Computed values

Crystal & Symmetry & System & Functional & Remark & Result \\
\hline
AlSbSe4 & C2/m & neutral Al interstitial, 36-atom cell & r²SCAN+D3(BJ) & - & largest shift of a host atom 0.193 Å \\
tetragonal ScSbTe & I4/mmm, tetragonal & Se incorporated on the Te sublattice (Se$_{\mathrm{Te}}$), 1-in-10 replacement & DFT-r2SCAN & - & substitution energy -0.5 eV \\
SbSeCl & R-3m & sheet, 3 layers & PBEsol+D3(BJ) & doubtful & electron affinity 5.5 eV \\
Zr8Au & I4/mmm & (001) surface, 8.4 Å film & DFT-r2SCAN & - & density of states within about 0.2 eV of the Fermi level 0.918 states/eV per atom \\
hexagonal Y$_6$Ga$_2$Al & P$\bar{6}$2m, hexagonal & - & HISS & - & density of states within about 0.4 eV of the Fermi level 0.898 states/eV per atom \\
Y2Au2Pb & P42/mnm & (100) surface, 7.9 Å film & DFT-r2SCAN & - & surface energy 1.2 J/m2 \\
Mo$_2$GaC MAX phase & - & W incorporated on the Mo sublattice (W$_{\mathrm{Mo}}$), 1-in-16 replacement & DFT-PBEsol & - & substitution energy 0.4 eV \\
tetragonal Zr$_4$H$_3$F & I$\bar{4}$2m, tetragonal & - & DFT-PBEsol & - & volume 13 Å³/atom \\